Formula  Symmetry  System  Functional  Remark  Result
Au$_6$TiHf$_3$  Amm2  -  PBEsol+DMFT  -  max. long-lived d moment (PM state) 0.766 μB; largest instantaneous d-shell magnetic moment 1.778 μB; effective mass enhancement 1.335
C$_{12}$H$_8$N$_4$O$_2$  C2/m  -  rVV10  -  calculated band gap 1.11 eV
Li3SO4F  P-43m  -  PBEsol  -  elastic stiffness constant C$_{11}$ 79.57 GPa; elastic stiffness constant C$_{12}$ 61.91 GPa; elastic stiffness constant C$_{44}$ -184.0 GPa
Ga$_8$Mn$_3$Hf  P3m1  at 6 GPa  TM  -  mean density of states in a window of roughly ±0.4 eV centred on E$_F$ 0.443 states/eV per atom; spin polarization ratio near the Fermi energy -0.77 %; maximum spin magnetic moment on a single atom 3.476 μB
Sn$_2$STe  Amm2  on the lattice of Pb2STe  HSE06  -  calculated band gap 0.39 eV
GaB$_3$N$_2$P$_2$  -  2D form  HSE06  -  calculated band gap 2.60 eV
Ni6IrCo  P4/mmm  -  PBEsol  -  mean density of states in a window of roughly ±0.2 eV centred on E$_F$ 1.701 states/eV per atom; spin polarization ratio near the Fermi energy -50.62 %; maximum spin magnetic moment on a single atom 1.743 μB; magnetocrystalline anisotropy energy (positive for an easy axis) 0.241 meV per atom; K$_u$ 3.522 MJ/m³; atomic orbital magnetic moment (most magnetic element) 0.106 μB
Na$_2$Cs$_3$Cl$_3$IBr  I$\bar{4}$m2  -  PET-MAD-S 1.6 (machine-learned potential)  -  volume per atom 41.0 Å^3/atom
Ni$_2$KIO$_6$  R3  -  PBEsol  not the ground state; doubtful: the run may have ended in a false, metastable or unconverged electronic or spin state  formation energy per atom -0.69 eV per atom
AlGa$_3$PAs$_3$  P3m1  -  MS2  doubtful: it includes the strain energy of another functional's geometry  formation energy per atom -0.41 eV per atom
NbTaK$_2$O$_6$  Cm  -1% uniaxial strain along [001]  PBEsol  doubtful: two programs disagree under PBEsol  directionally averaged hole effective mass (harmonic mean) 1.541 m_e; tension-positive uniaxial stress -2.629 GPa
In$_5$CuAu$_4$  P3m1  -  PBEsol  -  mean density of states in a window of roughly ±0.2 eV centred on E$_F$ 0.333 states/eV per atom